{"formula": "a-InZnO (In:Zn = 1:3)", "case": "O atom (bonded to 1 In and 3 Zn at 1.97 to 2.16 Å) (the higher in coupling of 2 such), sample 3, generated by quenching, no defect introduced", "xc": "r2SCAN", "remark": "such values missed their lab check; a learned potential made the glass", "¹⁷O quadrupole coupling C_Q (eQV_zz/h) [MHz]": -1.21, "η_Q": 0.50}
{"formula": "a-InGaZnO (In:Ga:Zn = 1:1:2)", "case": "O atom (bonded to 1 In, 1 Ga and 2 Zn; to 1 In, 1 Ga and 1 Zn without the defect; 2.85 Å from the defect) at an O vacancy (charge 0; the missing O was bonded to 2 Ga and 1 Zn; nearest metals Ga at 1.4 Å, Ga at 1.4 Å, Zn at 2.1 Å, In at 3.1 Å and Zn at 3.2 Å)", "xc": "r2SCAN", "remark": "such values missed their lab check; a learned potential made the glass", "¹⁷O quadrupole coupling C_Q (eQV_zz/h) [MHz]": 2.30, "η_Q": 0.54}
{"formula": "amorphous InGaZnO4 of low density (5.24 g/cm³)", "case": "O atom (bonded to 2 Ga and 1 Zn at 1.86 to 2.02 Å), defect-free, quenched sample 4", "xc": "r2SCAN", "remark": "such values missed their lab check; a learned potential made the glass", "¹⁷O quadrupole coupling C_Q (eQV_zz/h) [MHz]": 5.00, "η_Q": 0.65}
{"formula": "a-InGaO (In:Ga = 3:1)", "case": "O atom (bonded to 4 In; 2.69 Å from the defect) at interstitial H (charge +1; as a hydroxyl; nearest metals In at 2.5 Å, In at 2.7 Å, In at 2.7 Å, In at 2.9 Å and In at 3.2 Å)", "xc": "HSE06 on r2SCAN geometries", "remark": "such values missed their lab check; a learned potential made the glass", "¹⁷O quadrupole coupling C_Q (eQV_zz/h) [MHz]": -2.61}
{"formula": "a-InGaZnO (In:Ga:Zn = 2:2:1)", "case": "O atom (bonded to 3 In and 1 Ga at 1.87 to 2.28 Å), sample 3, generated by quenching, no defect introduced", "xc": "HSE06 on r2SCAN geometries", "remark": "such values missed their lab check; a learned potential made the glass", "¹⁷O quadrupole coupling C_Q (eQV_zz/h) [MHz]": -2.90}
{"formula": "a-InGaZnO (In:Ga:Zn = 4:2:3)", "case": "O atom (bonded to 3 In and 1 Ga; to 3 In without the defect; 2.74 Å from the defect) at an O vacancy holding one H (charge -1; as H on metal; the missing O was bonded to 2 In and 1 Ga; nearest metals In at 1.9 Å, In at 2.1 Å, Ga at 2.9 Å, In at 3.1 Å and Ga at 3.2 Å)", "xc": "LAK on r2SCAN geometries", "remark": "such values missed their lab check; a learned potential made the glass; it may ionize in a larger cell; metals trap two of the electrons, and in HSE06 such forms are almost never as stable as charge +1; includes a lasting rearrangement of the glass; the sign means little, as η is near 1", "¹⁷O quadrupole coupling C_Q (eQV_zz/h) [MHz]": -1.51}
{"formula": "amorphous In-Ga oxide (In:Ga = 1:1)", "case": "O atom (bonded to 3 In and 1 Ga; 3.32 Å from the defect) at an O vacancy (charge 0; the missing O was bonded to 1 In and 2 Ga; nearest metals Ga at 1.7 Å, Ga at 1.7 Å, In at 2.5 Å, In at 2.9 Å and Ga at 3.2 Å)", "xc": "HSE06 on r2SCAN geometries", "remark": "such values missed their lab check; a learned potential made the glass", "¹⁷O quadrupole coupling C_Q (eQV_zz/h) [MHz]": -3.12}
{"formula": "a-InGaZnO (In:Ga:Zn = 2:1:2)", "case": "O atom (bonded to 1 In and 2 Zn; 3.00 Å from the defect) at interstitial H (charge -1; as a hydroxyl; nearest metals Zn at 2.4 Å, Zn at 2.4 Å, Zn at 2.6 Å, In at 2.9 Å and In at 3.0 Å)", "xc": "r2SCAN", "remark": "such values missed their lab check; a learned potential made the glass; it may ionize in a larger cell; metals trap two of the electrons, and in HSE06 such forms are almost never as stable as charge +1; includes a lasting rearrangement of the glass", "¹⁷O quadrupole coupling C_Q (eQV_zz/h) [MHz]": 4.89, "η_Q": 0.76}
{"formula": "a-InGaZnO (In:Ga:Zn = 2:1:1)", "case": "O atom (bonded to 3 Ga; 2.00 Å from the defect) at interstitial H (charge +1; as a hydroxyl; nearest metals In at 2.6 Å, Ga at 2.6 Å, In at 2.7 Å, Ga at 2.8 Å and In at 2.8 Å)", "xc": "r2SCAN", "remark": "such values missed their lab check; a learned potential made the glass; the sign means little, as η is near 1", "¹⁷O quadrupole coupling C_Q (eQV_zz/h) [MHz]": 4.04, "η_Q": 0.97}
{"formula": "amorphous In-Zn oxide (In:Zn = 1:2)", "case": "O atom (bonded to 4 Zn at 1.88 to 2.28 Å), defect-free, quenched sample 1", "xc": "r2SCAN with semicore states", "remark": "such values missed their lab check; a learned potential made the glass", "¹⁷O quadrupole coupling C_Q (eQV_zz/h) [MHz]": 2.57}
{"formula": "a-InGaZnO (In:Ga:Zn = 1:3:2)", "case": "O atom (bonded to 1 In, 1 Ga and 2 Zn; 3.19 Å from the defect) at interstitial H (charge +1; as a hydroxyl; nearest metals Zn at 2.4 Å, In at 2.5 Å, In at 2.8 Å, Ga at 2.9 Å and Zn at 2.9 Å)", "xc": "HSE06 on r2SCAN geometries", "remark": "such values missed their lab check; a learned potential made the glass; the sign means little, as η is near 1", "¹⁷O quadrupole coupling C_Q (eQV_zz/h) [MHz]": -2.07}
{"formula": "a-InGaZnO (In:Ga:Zn = 1:4:1)", "case": "O atom (bonded to 2 Ga and 1 Zn; 2.77 Å from the defect) at an O vacancy holding two H (charge 0; as two H on metals; the missing O was bonded to 1 In and 2 Ga; nearest metals Ga at 2.1 Å, Ga at 2.4 Å, In at 2.5 Å, Ga at 2.9 Å and Ga at 3.3 Å)", "xc": "LAK on r2SCAN geometries", "remark": "such values missed their lab check; a learned potential made the glass; the sign means little, as η is near 1", "¹⁷O quadrupole coupling C_Q (eQV_zz/h) [MHz]": 4.70}